compound  space group  system  functional  remark  result
amorphous indium-zinc oxide (5:1 In:Zn)  -  102 O atoms, quenched, defect-free, sample ID 7  DFT (r2SCAN)  not checked against measurements; a learned potential made the glass  mean initial-state O 1s core-level shift (CLS) of the 6 sites with 2 In and 1 Zn nearest neighbours, relative to the mean binding energy of all O sites -0.20 eV; mean initial-state O 1s core-level shift (CLS) of the 8 sites with 2 In and 2 Zn nearest neighbours, relative to the mean binding energy of all O sites 0.18 eV; mean O 1s core-level binding-energy shift in the initial-state approximation for the 22 sites bonded to 3 In, with respect to the mean of all O sites -0.22 eV; mean initial-state O 1s core-level shift (CLS) of the 26 sites with 3 In and 1 Zn nearest neighbours, relative to the mean binding energy of all O sites -0.02 eV; mean O 1s core-level binding-energy shift in the initial-state approximation for the 38 sites bonded to 4 In, with respect to the mean of all O sites 0.15 eV
hydroxylated monoclinic HfO2(-111), with 2.3 terminal OH, 2.3 bridging OH and 2.3 H2O per nm²  -  reaction O-H* + ZrCp(NMe2)3 → O-Zr(C5H5)(NMe2)2* + HNMe2 (first ligand exchange), 1.31 nm² cell  RPBE//r2SCAN+rVV10  r2SCAN+rVV10 missed its lab check on barriers  surface reaction barrier from the adsorbed reactant, E_act 0.16 eV; ΔETS with reactants at infinite separation as reference 0.74 eV; backward barrier from the adsorbed products -0.25 eV
the reaction cyclo[C(CHCH2)CH(O)CHCHCH]* → cyclo[C(CHCH)CH(O)CHCHCH]* + H* on Rh(100)  -  -  rev-vdW-DF2  -  length of the breaking C-H bond in the transition state 1.62 Å; imaginary frequency of the transition state (magnitude, rigid slab) 785 cm-1; Bader charge on the adsorbate in the transition state (net) -0.76 e; ZPE(TS) − ZPE(reactant state) -0.14 eV
tantalum  Im-3m  randomly distributed substitutional Zn on Ta sites, mean over directions with stationary atoms, 6.0 defects for every 100 sites of the host lattice  r2SCAN + Kubo-Greenwood on PBEsol geometries  -  residual electrical resistivity 30.7 μΩ cm; ratio of residual resistivity ρ0 to defect content 5.1 μΩ cm per % of sites
tungsten  Im-3m  Ar interstitial (Ar(i)), in equilibrium with argon at 1 bar, assuming no compound precipitates  RPBE on rescaled r2SCAN geometries  not checked against measurements; the small cell strains the interstitial, raising its energy  base-10 logarithm of the solid solubility of argon at 100 °C in atoms per matrix atom -213.0; base-10 logarithm of the solid solubility of argon at 400 °C in atoms per matrix atom -121.1; base-10 logarithm of the solid solubility of argon at 800 °C in atoms per matrix atom -78.4
bare Ge(100), with buckled dimers (p(2×2))  -  Cl atom (bonded to Ge of the surface) of reacted PCl3 (split into Cl2P (on Ge) and Cl (on Ge)), coverage 0.78 per nm²  HSE06 ΔSCF on r2SCAN+rVV10 geometries  not checked against measurements; other products may be lower  Cl 2p3/2 binding energy minus that of Cl bonded to P in gaseous PCl3 -3.34 eV
Ir(100): SiHOC(CF3)(CHC(CF3)(O))* -> SiOC(CF3)(CHC(CF3)(O))* + H*  -  -  harmonic transition-state theory on optB88-vdW//rev-vdW-DF2  the same calculation in rev-vdW-DF2 missed its lab check on barriers; the barrier may be far too high, as the top wasn't joined to the reactant; no saddle, as the path falls straight to the products  log10 of the forward rate constant in s⁻¹ at 200 °C 4.0; log10 of the forward rate constant in s⁻¹ at 300 °C 5.6; log10 of the forward rate constant in s⁻¹ at 400 °C 6.7; log10 of the reverse rate constant in s⁻¹ at 300 °C, per site at unit coverages 3.9
second transition state in the aqueous cleavage of the Si-C bond of Si(OSiH3)(OH)2-CH3 (a cluster model of a low-k organosilicate) by water (helped by NH3)  -  3 further explicit waters, etchant at 1 mol/L, associative path; at this point: Si-C breaks and H transfer  ωB97M-V/SMD//B3LYP-D4  -  Si–C(leaving group) Wiberg bond index 0.21; net atomic charge of the silicon centre from intrinsic atomic orbitals 1.86 e; IAO partial charge of the leaving carbon atom -1.03 e
amorphous oxide with a metal composition of In:Ga:Zn = 2:3:1  -  In atom (bonded to 5 O and 1 H; to 6 O without the defect; 2.06 Å from the defect) at interstitial H (charge -1; as H on metal; nearest metals In at 1.8 Å, In at 2.1 Å, Ga at 2.7 Å, Ga at 2.8 Å and In at 3.2 Å)  LAK on r2SCAN geometries  such values missed their lab check, which had only other elements; a learned potential made the glass; the structure isn't a minimum in HSE06; usually not the lowest form at this charge; includes a lasting rearrangement of the glass  ¹¹⁵In quadrupole coupling C_Q (eQV_zz/h) 188 MHz
Si(100)-(2×1), with one OH and one H on each dimer, and every OH on the same side of the row  -  N atom (in C6H18N3Sn; bonded to 2 C and Sn; one of 3 alike) of the adsorbed product of the step O-H* + Sn(NMe2)4 → O-Sn(NMe2)3* + HNMe2, coverage 0.85 per nm²  PBEsol ΔSCF on r2SCAN+rVV10 geometries  its lab check passed, but had no case like this; the surface is metastable, as it has a lower form; the product may have lower forms  N 1s BE (vs. E_vac of the adsorbate-free surface, one-point calibration to experiment) 403.37 eV
tantalum nitride  P-6m2  Bi dopant on a N site (BiN)  RPBE on r2SCAN geometries  not checked against measurements  Bi impurity formation energy, referenced to bulk Bi and N2 12.89 eV
argutite (germanium dioxide)  -  Y dopant on a Ge site (YGe), total magnetization (μB): 2 for q = +1, 1 for q = 0  HISS  such barriers missed their lab check, and real ones can be far lower  classical thermal barrier for hole capture from the 1D configuration-coordinate model, starting charge state 0 0.10 eV
Al3Hf  I4/mmm  0.2 at.% excess Al, D022 structure  r2SCAN + transition-state theory with r2SCAN vibrations  this method missed its lab check on diffusion in compounds; a lower path may exist  local Arrhenius slope −kB ∂ln D/∂(1/T) at 300 °C for net-transport, non-tracer D of Al within the basal plane 1.57 eV; common logarithm of the basal-plane net-transport diffusivity (not the tracer value) of aluminum in cm²/s at 100 °C -24.2; common logarithm of the basal-plane net-transport diffusivity (not the tracer value) of aluminum in cm²/s at 300 °C -16.9; common logarithm of the basal-plane net-transport diffusivity (not the tracer value) of aluminum in cm²/s at 400 °C -14.8; in-plane (basal) D0 for net mass transport of Al, non-tracer 0.0009 cm²/s; Va of basal-plane D_Al (net-transport diffusivity, not tracer) 0.25 atomic volumes
interphase-boundary diffusion of Mg along coincidence-matched Cu(111)/Al-terminated α-Al2O3(0001)  -  coincidence-site match of 13:4 surface cells, θ = 13.9°, Al2O3 strain -4.2%, -4.2%  DFT (r2SCAN)  this method missed its lab check; an idealized interface; the cell's two interfaces act on each other across the thin layer  relative energy of substitutional Mg, referenced to the most stable Mg state there 0.00 eV
interstitial O near the interface of amorphous SiO2 on monolayer MoS2  -  0.1 Å into the monolayer MoS2 from interface 1, bonded to 1 S at charge 0, bonded to 1 S at charge -2, Fermi level at the VBM of monolayer MoS2, against O2 molecules  HSE06+D3(BJ)  one site in one model; includes a wider rearrangement of the stack; not converged with the cell's size; not checked against measurements  formation energy of the -2 charge state 3.86 eV
HZO  Pc  Co dopant on a Hf site (CoHf), polar orthorhombic phase, Hf and Zr in alternate (001) planes, charge -2, spin 3/2, about C1 symmetry, nucleus: O with 2 Zr at 2.11 to 2.21 Å, 1 Co at 2.14 Å and 1 Hf at 2.19 Å, 2.14 Å from the atom with the most spin  hybrid DFT (HSE06)  -  isotropic hyperfine parameter a for ¹⁷O -10.7 MHz; anisotropic part b of the ¹⁷O hyperfine interaction (A∥ = a_iso + 2b) -2.21 MHz; nuclear quadrupole coupling constant of ¹⁷O -0.85 MHz; quadrupole asymmetry parameter 0.63; ∫(ρ↑ − ρ↓) dV over the atom's Voronoi cell 0.029 electrons; site-projected net spin of s character (PAW sphere) 0.004 electrons
gas-phase protolysis Pt(MeCp)(CH3)3 + (CH3)2NNH2 → Pt(CH3N(CH3)NH)(MeCp)(CH3)2 + CH4  -  -  ωB97M-V//ωB97X-D3(BJ)  this method missed its lab check on transition metals' reaction enthalpies  ΔH_rxn at 298 K 5.7 kJ/mol; reaction Gibbs free energy (T = 100 °C, p = 1 bar) 26.6 kJ/mol; reaction Gibbs free energy (T = 200 °C, p = 1 bar) 32.1 kJ/mol; reaction Gibbs free energy (T = 300 °C, p = 1 bar) 37.5 kJ/mol; reaction Gibbs free energy (T = 400 °C, p = 1 bar) 42.9 kJ/mol
interstitial Cl near the interface of amorphous Al2O3 on amorphous InGaZnO4  -  0.9 Å into the amorphous InGaZnO4 from interface 1, bonded to 1 Ga + 1 Zn at charge +1, bonded to 1 Ga + 1 Zn at charge -1  hybrid DFT (HSE06)  one site in one model; the defect moves or rebonds away from this site  total spin magnetisation in charge state +1 0.00 Bohr magnetons; shortest bond distance from the Cl atom, to a neighbouring Ga, charge state +1 2.186 Å; IAO charge on the chlorine atom (q = +1) -0.22 e
amorphous oxide with a metal composition of In:Ga:Zn = 3:1:1  -  O atom (bonded to 4 In; 3.57 Å from the defect) at an O vacancy (charge 0; the missing O was bonded to 4 In; nearest metals In at 1.9 Å, In at 2.3 Å, In at 2.6 Å, In at 2.6 Å and In at 2.8 Å)  DFT (r2SCAN)  not checked against measurements; a learned potential made the glass; it may ionize in a larger cell; with the core hole its sign may differ  initial-state O 1s core-level shift (CLS) from the mean O binding energy in the defect-free film 0.16 eV; initial-state O 1s core-level binding energy shift relative to the same atom in the defect-free structure -0.12 eV
InGaZnO4 in the amorphous phase  -  In atom (bonded to 5 O; 3.35 Å from the defect) at an O vacancy holding one H (charge -1; as H on metal; the missing O was bonded to 1 Ga and 3 Zn; nearest metals Zn at 1.6 Å, Zn at 1.8 Å, Ga at 1.9 Å, Zn at 2.0 Å and In at 3.4 Å)  HSE06 on r2SCAN geometries  such values missed their lab check, which had only other elements; a learned potential made the glass; metals trap two of the electrons, and in HSE06 such forms are almost never as stable as charge +1  ¹¹⁵In quadrupole coupling C_Q (eQV_zz/h) -136 MHz
cubic indium oxide  -  C–Ti complex (CO–TiIn), lowest-energy configuration for each charge state  DD-r2SCAN  the supercell may bias an open shell's anisotropy; not checked against measurements  lowest (most negative or least positive) strain derivative of the formation energy among defect orientations, (001) biaxial tension, charge state +2, Fermi level at the valence band maximum -65 meV/%; maximum dE_f/dε over defect orientations for biaxial tensile strain in the (001) plane, q = +2, EF at the VBM 90 meV/%; strain sensitivity of the defect formation energy under [110] uniaxial tensile stress, signed minimum over orientations (q = +2, Fermi level at VBM) -25 meV/%; max ∂E_form/∂ε for [110] uniaxial stress, tension positive, maximum taken over orientations, charge state q = +2, εF = VBM 44 meV/%
the reactant complex of the gas-phase protolysis In(CH3)3 + HN(CH3)2 → In(N(CH3)2)(CH3)2 + CH4  -  singlet  ωB97M-V//ωB97X-D3(BJ)  not checked against measurements  298 K enthalpy referenced to the isolated reactants -78.3 kJ/mol
(101) surface of α-cristobalite SiO2 with 4.9 Q³ silanols per nm²  -  reaction Al-O-H* + SiMe3(NMe2) → Al-O-SiMe3* + HNMe2 (next cycle's ligand exchange; following O-H* + AlMe3 → O-AlMe2* + CH4 and then O-AlMe2* + H2O → O-AlMe(OH)* + CH4 and then O-AlMe(OH)* + H2O → O-Al(OH)2* + CH4; the grafted Al is bonded to one O and one OH of the surface), simulation box cross-sectional area: 1.63 nm2  HSE06-D3(BJ)//r2SCAN+rVV10 with a ωB97M-V cluster correction  not checked against measurements; the starting surface has a lower form  reaction energy with reactants and products at infinite separation -0.88 eV; energy of reaction with all products still adsorbed, relative to the isolated reactants -1.08 eV; ΔE for desorption of the volatile product 0.20 eV
amorphous gallium-zinc oxide (1:2 Ga:Zn)  -  Zn atom (bonded to 4 O; 3.99 Å from the defect) at an O vacancy with one H 4.0 Å away (charge -1; as H on metal; the missing O was bonded to 1 Ga and 2 Zn; the metals nearest to the vacant site are Zn at 1.4 Å, Zn at 1.7 Å, Ga at 2.1 Å, Ga at 3.1 Å and Zn at 3.2 Å)  DFT (r2SCAN)  such values missed their lab check; a learned potential made the glass; metals trap two of the electrons, and in HSE06 such forms are almost never as stable as charge +1  C_Q (e²qQ/h) of ⁶⁷Zn 22.2 MHz; η (EFG) 0.80
3-atom Mg cluster on TiN(111) terminated by a complete O layer at the positions of the next N layer  -  lowest-energy 3D or upright configuration  r2SCAN+rVV10  an idealized termination  shortest intracluster Mg–Mg distance 2.99 Å; d_min to surface O 2.01 Å; qB(cluster) 2.72 e; ms of the cluster (Hirshfeld, net) 0.8 Bohr magnetons; cluster/support interaction energy with the isolated cluster kept at its adsorbed geometry (positive for attraction) 5.85 eV
wurtzite AlN  P63mc  Be on Al's site next to O on N's site, charge 0  DFT (r2SCAN)  such values missed their lab check  mean initial-state N 1s binding energy shift of 3 atoms at 2.3 Å from the defect centre, relative to the pristine crystal -0.20 eV; mean initial-state N 1s binding energy shift of 2 atoms at 3.2 Å from the defect centre, relative to the pristine crystal 0.11 eV; mean initial-state N 1s binding energy shift of 2 atoms at 3.7 Å from the defect centre, relative to the pristine crystal 0.08 eV; mean initial-state N 1s binding energy shift of 2 atoms at 4.0 Å from the defect centre, relative to the pristine crystal 0.04 eV
NH2NH adsorbed on I-precovered Mo(321) with 5.4 I atoms per nm²  -  slab area 1.11 × 10⁻¹⁴ cm² per cell  rev-vdW-DF2  this method missed its lab check on clean surfaces; the layer rearranges into a higher form than its reference, and a lower one may exist  energy of formation from NH3(g) and H2(g) 0.54 eV; adsorption energy difference from the bare surface (positive if weaker) 0.89 eV
4-layer stack of WSi2N4 in AbBcBbA BcCaCcB CaAbAaC BcCaCcB stacking  -  stacking listed bottom to top, anions in uppercase  DFT-LDA  not checked against measurements  lattice constant (fixed at the monolayer value) 2.885 Å; out-of-plane potential difference (top minus bottom, in vacuum) 140.9 mV; 2D polarization Pz (+z upward, normal to the layers) 1.248 pC/m
glassy ZrF4  -  reaction Zr* + 4 F* + 2 Si(CH3)3(OCH3)(g) → Zr vacancy + ZrF2(OCH3)2(g) + 2 SiF(CH3)3(g) at a top Zr atom (originally bonded to 6 F), periodic surface cell, 1.39 nm² in area  RPBE//r2SCAN+rVV10  r2SCAN+rVV10 missed its lab check on which materials etch; one site of one small amorphous model  ΔE_rxn per atom removed (overall reaction) 1.03 eV
HfO2:La,P (3.12 and 3.12 cat%, respectively) in the monoclinic P21/c phase  -  zero stress, one Hf30LaPO64 special quasirandom structure (SQS)  HSE06 on r2SCAN+rVV10 geometries  not checked against measurements  E_HOMO − E_HOMO(polar Pca2_1 phase), anion-aligned -0.08 eV; anion-aligned conduction band edge, with the polar Pca21 phase's conduction band edge as zero 0.00 eV
amorphous In-Ga-Zn oxide (In:Ga:Zn = 1:2:1)  -  O atom (bonded to 1 Ga and 3 Zn at 1.87 to 2.06 Å), defect-free, quenched sample 7  HSE06 on r2SCAN geometries  such values missed their lab check; a learned potential made the glass  NQCC C_Q for ¹⁷O -2.86 MHz
single Zn adatom on Ru(0001), with a quarter layer of O in hcp hollows (2×2)  -  unreacted adsorbed state  DFT (PBEsol)  the same calculation in r2SCAN+rVV10 missed its lab check  adatom adsorption energy vs. free atom, sign chosen so that positive means bound 1.43 eV